DFT results

1. amorphous oxide with a metal composition of In:Ga:Zn = 5:1:6, In atom (bonded to 6 O; 2.72 Å from the defect) at interstitial H (charge -1; as a hydroxyl; nearest metals Zn at 2.4 Å, Zn at 2.4 Å, Zn at 2.4 Å, Ga at 2.6 Å and In at 2.7 Å): HSE06 on r²SCAN geometries (remark: such values missed their lab check, which had only other elements; a learned potential made the glass; it may ionize in a larger cell; metals trap two of the electrons, and in HSE06 such forms are almost never as stable as charge +1; includes a lasting rearrangement of the glass; the sign means little, as η is near 1) ¹¹⁵In quadrupole coupling C_Q (eQV_zz/h) -176 MHz
2. bare GaN(10$\bar{1}$0) surface, Ru atom (bonded to 9 C, and to Ga of the surface) of intact adsorbed RuCp2, coverage = 1.01/nm2: r²SCAN on r²SCAN+rVV10 geometries (remark: partly dissociated, with a bond stretched by over 18%) atoms-in-molecules (AIM) charge on Ru in the ground state 0.43 e, atoms-in-molecules (AIM) charge on Ru with the core vacancy present and its charge counted 0.15 e, Bader electrons gained by the adsorbate upon core-hole creation (overestimates the charge transfer) 0.38
3. cubic yttrium sesquioxide in Ia$\bar{3}$, #206, Cu-for-Y substitution, at the Y site with 6 O neighbors (average distance 2.28 Å), spin moment 2 μB in the 0 charge state and 1 μB in the -1 charge state, with the 0 charge state in a metastable structure: DD-r²SCAN ε(0/−) − E$_v$ 1.95 eV, E$_c$ − ε(0/−) 4.87 eV
4. Si–Ge bond cleavage in SiH$_2$(GeH$_3$)-GeH$_3$ (a cluster model of SiGe) by aqueous F⁻ in the presence of NH$_4$⁺, with 3 extra water molecules treated explicitly, 1 mol L⁻¹ preassembled etchant, via an associative pathway: ωB97M-V/C-PCM//B3LYP-D4 (remark: this method missed its lab check) ΔG of the product complex vs. separated reactants (25 °C) -14.4 kJ/mol
5. HfO2 in Pca21, Y on Hf's site next to Zr on Hf's site, charge +1, spin 1, about C1 symmetry, nucleus: O with 3 Hf at 2.06 to 2.30 Å and 1 O at 2.31 Å, 2.81 Å from the atom with the most spin: r²SCAN on HSE06 geometries (remark: the electron may be partly the host's own) eQV_zz/h at the ¹⁷O nucleus -5.70 MHz, local spin population from Voronoi analysis 0.356 electrons
6. Cu(Me-amd) adsorbed on Al-terminated θ-CuAl2(001) precovered with 15.7 Al per nm², 1.46 nm² cell, Me-amd: N,N'-dimethylacetamidinate: rev-vdW-DF2 (remark: the surface itself rearranges; an adsorbed state may be short-lived) sum of net atomic Bader charges over the adsorbate -1.85 e, adsorbate-induced work function change -0.73 eV, highest harmonic vibrational frequency of the adsorbate 3078 cm-1
7. F interstitial in amorphous Ga-Zn-O (Ga:Zn = 1:1), mean over 3 sites with 2 Zn around the defect's anion: HSE06 hybrid DFT (remark: a learned potential made the glass; not checked against measurements; a lower hop is often missed; one hop doesn't show how mobile it is) minimum single-hop activation energy for F migration, q = -1 1.19 eV
8. amorphous In-Ga oxide (In:Ga = 1:2), O atom (bonded to 3 Ga at 1.83 to 2.25 Å), defect-free, quenched sample 3: HSE06 on r²SCAN geometries (remark: such values missed their lab check; a learned potential made the glass) C_Q(¹⁷O) 5.29 MHz
9. bare monoclinic ZrO2(-111), I atom (bonded to Si, and to Zr of the surface) of intact adsorbed SiH2I2, coverage 0.75 per nm²: HSE06 ΔSCF on r²SCAN+rVV10 geometries (remark: not checked against measurements; partly dissociated, with a bond stretched by over 18%; at best metastable, as a reacted form is lower) chemical shift ΔE$_b$ of the iodine 3d5/2 binding energy relative to iodine bonded to silicon in SiH$_2$I$_2$ vapour -1.56 eV
10. tantalum disilicide in P6$_2$22, #180, Zr-for-Ta substitution: optB86b-vdW on r²SCAN geometries (remark: not checked against measurements) dissolution energy of Zr with elemental bulk Zr and Ta as reference states -0.27 eV
11. CH$_2$NH adsorbate on NiAl(100), Al-terminated: rev-vdW-DF2 (remark: this method missed its lab check on binding energies) harmonic ΔG$_{ads}$ at 200 °C, 10 Pa -1.49 eV, harmonic ΔG$_{ads}$ at 300 °C, 10 Pa -1.21 eV, harmonic ΔG$_{ads}$ at 400 °C, 10 Pa -0.94 eV
12. InAl$_3$P$_4$ in P$\bar{4}$3m, #215, Mo-for-In substitution, atomically ordered alloy: r2SCAN meta-GGA (remark: this charge state isn't settled) nearest-neighbour distance d$_{NN}$ of Mo (neighbour: P), charge 0 2.43 angstrom, off-centre displacement of the Mo atom at charge 0 0.08 angstrom
13. titanium in P6$_3$/mmc, #194, free-standing 0.76 nm thick (10-10) film, atomic layers: 6, termination: Ti (both surfaces), as-cut outer layer spacing: 0.85 Å: PBEsol on rescaled r²SCAN geometries (remark: a lower magnetic state may have been missed; the relaxation wasn't fully converged; functionals differ widely on its moments) Fermi-level DOS per atom 1.78 states/(eV atom)
14. loss of one H atom from adsorbed CH$_3$CH to the Hf/N-terminated HfN(100) surface, leaving CH$_3$C* and H*: harmonic transition-state theory on r²SCAN+rVV10//rev-vdW-DF2 (remark: the same calculation in rev-vdW-DF2 missed its lab check on barriers) lg(k$_{fwd}$/s⁻¹) at 200 °C -2.5, lg(k$_{fwd}$/s⁻¹) at 300 °C 0.1, lg(k$_{fwd}$/s⁻¹) at 400 °C 2.0, log10 of the reverse rate constant in s⁻¹ at 300 °C, per site at unit coverages 3.8
15. subsurface interstitial O under the N-terminated ε-TaN(10-11) surface, the most weakly bound atom of an adsorbed layer of 4.8 O atoms/nm² (4 per cell), with the others left on the surface, most stable site up to 2.15 Å deep: rev-vdW-DF2 (remark: metastable, as a structure with another adatom moved lies lower) O vibrational frequency (lowest of three modes, frozen lattice) 666 cm-1, middle of the three vibrational frequencies of O (host atoms fixed) 673 cm-1, highest of the three vibrational frequencies of O (host atoms fixed) 693 cm-1
16. sapphire (aluminum(III) oxide), Ru-for-Al substitution, charge 0, spin 1/2, about C3 symmetry, nucleus: O with 4 Al at 1.84 to 1.99 Å, 4.38 Å from the atom with the most spin, mean of 3 alike: r²SCAN on HSE06 geometries (remark: in a test radical the isotropic part was over 25% off the all-electron value) ¹⁷O hyperfine coupling (A$_{xx}$ + A$_{yy}$ + A$_{zz}$)/3 -1.68 MHz, ¹⁷O dipolar hyperfine coupling T (A∥ = a$_{iso}$ + 2T) -0.43 MHz